DFT results

Crystal  Space group  System  Method  Remark  Result  observed
trigonal Te  P3121  (10-11) surface, 9.5 Å film  LDA  -  workfunction 4.68 eV  Te (P3121): work function = 4.7 eV (polycrystal, preferred literature value)
trigonal N2 Ta1 W1  P3m1, No. 156  neutral tungsten vacancy, (0001) biaxial strain ε = -1.2%, 36-atom cell, relative to the pure elements  revTPSS  doubtful: it includes the strain energy of another functional's geometry  E_f -1.85 eV  -
YSiGeTaO8  I-4  -  LDA  -  excess enthalpy over a mechanical mixture of I-4 YGe2TaO8 and I-4 YSi2TaO8 -0.858 meV atom⁻¹  -
tetragonal Co1 Hf1 Ni1 Si2  I-4m2, No. 119  (100) facet, 3.7 Å slab  SevenNet-l3i5 (machine-learned potential)  -  specific surface energy 1.85 J/m²  -